Computed values

* BiO2 (C2/c), -2.4% uniaxial strain along [100]: GGA-PBEsol energy relative to the unstrained structure 3.759 meV per atom, applied uniaxial stress (σ > 0 for tension) -3.574 GPa
* Rb₂TeO₃ (P321), biaxially strained by -1.5% in the (0001) plane: PET-OMAD-S (machine-learned potential) energy relative to the unstrained structure 1.827 meV per atom, average in-plane stress (tensile positive) -0.859 GPa
* Heusler TaCo₂Ga, biaxially strained by -2.4% in the (001) plane: PET-OMat-S (machine-learned potential) energy relative to the unstrained structure 6.576 meV per atom, average in-plane stress (tensile positive) -1.771 GPa
* LiVTe₂ (P6₃/mmc), biaxially strained by +1% in the (0001) plane: PET-OMAD-S (machine-learned potential) energy relative to the unstrained structure 1.481 meV per atom, average in-plane stress (tensile positive) 1.156 GPa
* W₂Mo₂S₇Se (P3m1), biaxially strained by -0.75% in the (0001) plane: rVV10 energy relative to the unstrained structure 1.725 meV per atom, average in-plane stress (tensile positive) -1.972 GPa
* t-ZrO₂, under biaxial strain of +2% in the (100) plane, other dimensions fixed: rigid-ion Morse (force field) (remark: doubtful) energy relative to the unstrained structure 18.08 meV per atom, average in-plane stress (tensile positive) 12.43 GPa
* WZ InP, under biaxial strain of -4.5% in the (101̄0) plane, other dimensions fixed: Vashishta (force field) energy relative to the unstrained structure 50.18 meV per atom, average in-plane stress (tensile positive) -7.601 GPa
* tetragonal scheelite BiVO₄, under biaxial strain of +2% in the (001) plane, other dimensions fixed: r2SCAN+D3(BJ)-ATM energy relative to the unstrained structure 10.32 meV per atom, average in-plane stress (tensile positive) 6.239 GPa